Simulation summary

According to GGA-PBEsol, Fe3Co4Ge [P4/mmm] has a formation energy from the elements of -0.1 eV/atom.
At the r²SCAN level, Ag3ClI2 [Imm2] shows a formation energy from the elements of -0.5 eV/atom.
At the GGA-PBEsol level, Hf4PbC2As [P-6m2] shows a formation energy from the elements of -0.9 eV/atom.
According to RPA@r²SCAN, NiSi2 (nickel disilicide) [Pnnm] has a formation energy from the elements of -0.1 eV/atom. As measured, NiSi2 (CaF2 type, Fm-3m) has a formation enthalpy of -20.7 kcal/mol.
According to GGA-PBEsol, LaScNb2Si2 [Ima2] (remark: doubtful: it relaxed to a cell whose proportions differ from the given one's by over 8%) has a formation energy from the elements of -0.6 eV/atom.
According to SevenNet-0+D3(BJ) (machine-learned potential), C5H7Cl2N5 [Pnma] has a formation energy from the elements of -0.3 eV/atom.
At the vdW-DF-C09 level, Y4Ga3Sn [Pmm2] (remark: doubtful: it includes the strain energy of another functional's geometry) shows a formation energy from the elements of -0.8 eV/atom.
At the SevenNet-l3i5 (machine-learned potential) level, Nb5Fe [C2/m] shows a formation energy from the elements of 0.0 eV/atom.
According to r²SCAN, Sn4GeTe5 [R-3m] has a formation energy from the elements of -0.2 eV/atom.
According to AM05, Ta2Ru2SiGe [Pm] (remark: doubtful: it includes the strain energy of another functional's geometry) has a formation energy from the elements of -0.3 eV/atom.
According to LAK, LaNiRuIn2 [P4/nmm] (remark: doubtful: it includes the strain energy of another functional's geometry) has a formation energy from the elements of -0.3 eV/atom.
According to WC, Hg2Zn6S7Se [P3m1] (remark: doubtful: it includes the strain energy of another functional's geometry) has a formation energy from the elements of -0.6 eV/atom.
According to SevenNet-l3i5+D3(BJ) (machine-learned potential), MgAu2F12 [P-4m2] (remark: doubtful: it relaxed to a cell whose proportions differ from the given one's by over 8%) has a formation energy from the elements of -1.3 eV/atom.
At the r²SCAN level, Ba3CaTe2Se2 [Ima2] shows a formation energy from the elements of -2.2 eV/atom.
According to DFT-LDA, SnCdSeTe [R3m] (remark: doubtful: it includes the strain energy of another functional's geometry) has a formation energy from the elements of -0.3 eV/atom.
According to HSE06+D3(BJ), TiSe3 (titanium triselenide) [Cmcm] (remark: doubtful: it includes the strain energy of another functional's geometry) has a formation energy from the elements of -1.0 eV/atom.
According to PBEsol+D3, MgZnO2 [R-3m] has a formation energy from the elements of -2.3 eV/atom.
At the r²SCAN level, V5CdC2 [Immm] shows a formation energy from the elements of -0.3 eV/atom.
At the HSE level, V3MnO8 [Cm] (remark: doubtful: it includes the strain energy of another functional's geometry) shows a formation energy from the elements of -2.4 eV/atom.
According to r²SCAN, MgY2Ni4Ge3 [P-4m2] has a formation energy from the elements of -0.6 eV/atom.
According to r²SCAN, Cd3ZnSeTe3 [P3m1] has a formation energy from the elements of -0.6 eV/atom.
According to r²SCAN, Nb2IrGe2 [P4/mbm] has a formation energy from the elements of -0.4 eV/atom.
At the HSE level, MgTaRh2 [Fm-3m] (remark: doubtful: it includes the strain energy of another functional's geometry) shows a formation energy from the elements of -0.7 eV/atom.
According to HSE, A15 Cr3Pt [Pm-3n] (remark: doubtful: a missing or small moment may come from starting with too little spin, or none) has a formation energy from the elements of 0.9 eV/atom.